Simulation summary

1. α-cristobalite SiO2(101) with 4.9 single silanols per nm², reaction O-HfCl3* + OH → O-HfCl2(OH)* + Cl (ligand's substitution by a radical; following O-H* + HfCl4 → O-HfCl3* + HCl; the grafted Hf is bonded to one O and one OH of the surface), 1.63 nm² cell: r²SCAN+rVV10 (remark: not checked against measurements; a lower path may exist; the saddle may be that of another motion) transition-state energy (relative to the separated reactants) -0.80 eV, reverse barrier (from the adsorbed products) 0.02 eV
2. pristine Ru(0001), reaction HfCp(NMe2)3 → C11H22HfN3* + H* (by C-H scission; HfCp(NMe2)3 = (cyclopentadienyl)tris(dimethylamido)hafnium) at a full inhibitor layer of iodoethane (bound by EtI → C2H4* + I* + ½ H2; 2.5 per nm²), supercell area of 1.57 nm²: rev-vdW-DF2//r²SCAN+rVV10 (remark: not checked against measurements; an unconfirmed saddle) transition-state energy (relative to the separated reactants) 0.08 eV, activation barrier (from the adsorbed state) 0.83 eV, shift of the transition-state energy by the inhibitor (inhibited less uninhibited surface, each at its best site) 2.42 eV